Calculated properties

planar-constrained hexagonal h-ZnO with 16.7% of the cations replaced by Mg (epitaxially strained to the (0001) plane of the wurtzite phase at -1% biaxial strain, single Zn40Mg8O48 SQS) was studied in r2SCAN (remark: not checked against measurements), where its relative energy (wurtzite film = 0) equals 280.6 meV per formula unit.